Computed values

r²SCAN run on BiSc2O2 (I4/mmm) finished: absorption cross section per particle volume (C_abs/V) for a small sphere immersed in water, 400 to 700 nm = 19 μm²/μm³, absorption cross section per particle volume (C_abs/V) for a small sphere immersed in water, 700 to 1350 nm = 11 μm²/μm³
r²SCAN run on tetragonal FeRh₄Zn₂Ga (P4/mmm) finished: absorption cross section per particle volume (C_abs/V) for a small sphere immersed in water, 400 to 700 nm = 13 μm²/μm³, absorption cross section per particle volume (C_abs/V) for a small sphere immersed in water, 700 to 1350 nm = 5.2 μm²/μm³
r²SCAN run on monoclinic La₃NiGa (C2/m) finished: absorption cross section per particle volume (C_abs/V) for a small sphere immersed in water, 400 to 700 nm = 14 μm²/μm³, absorption cross section per particle volume (C_abs/V) for a small sphere immersed in water, 700 to 1350 nm = 4.4 μm²/μm³
r²SCAN run on tetragonal ZrTa₂Ir₉ (P4/mmm) finished: absorption cross section per particle volume (C_abs/V) for a small sphere immersed in water, 400 to 700 nm = 6.3 μm²/μm³, absorption cross section per particle volume (C_abs/V) for a small sphere immersed in water, 700 to 1350 nm = 4.4 μm²/μm³
r²SCAN run on tetragonal Rh₂PdSi (P4/mmm) finished: absorption cross section per particle volume (C_abs/V) for a small sphere immersed in water, 400 to 700 nm = 17 μm²/μm³, absorption cross section per particle volume (C_abs/V) for a small sphere immersed in water, 700 to 1350 nm = 4.1 μm²/μm³
r²SCAN run on Mg8Rh2Cu (C2/m) finished: absorption cross section per particle volume (C_abs/V) for a small sphere immersed in water, 400 to 700 nm = 18 μm²/μm³, absorption cross section per particle volume (C_abs/V) for a small sphere immersed in water, 700 to 1350 nm = 4.7 μm²/μm³
r²SCAN run on tetragonal NiPdAl₂ (P4/mmm) finished: absorption cross section per particle volume (C_abs/V) for a small sphere immersed in water, 400 to 700 nm = 21 μm²/μm³, absorption cross section per particle volume (C_abs/V) for a small sphere immersed in water, 700 to 1350 nm = 6.9 μm²/μm³
r²SCAN run on tetragonal La₂ZrAg (P4/mmm) finished: absorption cross section per particle volume (C_abs/V) for a small sphere immersed in water, 400 to 700 nm = 17 μm²/μm³, absorption cross section per particle volume (C_abs/V) for a small sphere immersed in water, 700 to 1350 nm = 3.7 μm²/μm³
r²SCAN run on orthorhombic Au₅Al (Cmmm) finished: absorption cross section per particle volume (C_abs/V) for a small sphere immersed in water, 400 to 700 nm = 26 μm²/μm³, absorption cross section per particle volume (C_abs/V) for a small sphere immersed in water, 700 to 1350 nm = 1.8 μm²/μm³
r²SCAN run on Zr2CoRu (P4/mmm) finished: absorption cross section per particle volume (C_abs/V) for a small sphere immersed in water, 400 to 700 nm = 9.7 μm²/μm³, absorption cross section per particle volume (C_abs/V) for a small sphere immersed in water, 700 to 1350 nm = 6.0 μm²/μm³
r²SCAN run on tetragonal Sc₄Ru₃Ag (P4/mmm) finished: absorption cross section per particle volume (C_abs/V) for a small sphere immersed in water, 400 to 700 nm = 16 μm²/μm³, absorption cross section per particle volume (C_abs/V) for a small sphere immersed in water, 700 to 1350 nm = 6.1 μm²/μm³
r²SCAN run on hexagonal Y₃Mg₃NiPt₂ (P6̄2m) finished: absorption cross section per particle volume (C_abs/V) for a small sphere immersed in water, 400 to 700 nm = 21 μm²/μm³, absorption cross section per particle volume (C_abs/V) for a small sphere immersed in water, 700 to 1350 nm = 6.4 μm²/μm³